Calculated properties

Within r2SCAN+U, La12 Ni8 O27 [Cm] is found to have a heat of formation of -2.8 eV per atom.

Ca2 Mn1 Mo7 Na1 O32 Sr5 [P2] was studied in r2SCAN+rVV10, where its heat of formation equals -2.6 eV per atom.

Within MS2, Au4 Ca1 In1 Zn1 [I-4m2] is found to have a heat of formation of -0.4 eV per atom.

Within r2SCAN, L12-ordered Mn3Ir is found to have a heat of formation of -0.4 eV per atom.

B1 Ir3 Pr1 [Cm] was studied in PBEsol, where its heat of formation equals -0.6 eV per atom.

Cl5 Cs4 Cu1 [Pm] was studied in r2SCAN, where its heat of formation equals -1.9 eV per atom.

As4 Cs1 Pd6 Rh4 Zn4 [I4/mmm] was studied in r2SCAN+rVV10, where its heat of formation equals -0.6 eV per atom.

Within r2SCAN, Mg1 O6 Sr3 Zr1 [R-3c] is found to have a heat of formation of -3.2 eV per atom.

BiCuO2 [C2/m] was studied in r2SCAN, where its heat of formation equals -0.9 eV per atom.

stannite Cu2ZnGeTe4 was studied in r2SCAN+rVV10, where its heat of formation equals -0.2 eV per atom.

Within r2SCAN, Fe1 Ni2 Pt3 [Cmmm] is found to have a heat of formation of -0.3 eV per atom.

K2 Sr8 Te9 [R-3m] was studied in vdW-DF-cx, where its heat of formation equals -1.6 eV per atom.